Calculated properties

* Pr2Co3Ge5 [Ibam]: r²SCAN states at the Fermi level per eV per atom of its element (Pr 5d) 0.51, states at the Fermi level per eV per atom of its element (Co 3d) 0.84, states at the Fermi level per eV per atom of its element (Ge 4s) 0.027, states at the Fermi level per eV per atom of its element (Ge 4p) 0.25
* Pt₁₄CrMo [P4/mmm]: r²SCAN states at the Fermi level per eV per atom of its element (Mo 4d) 1.09, states at the Fermi level per eV per atom of its element (Cr 3d) 0.87, states at the Fermi level per eV per atom of its element (Pt 5d) 0.94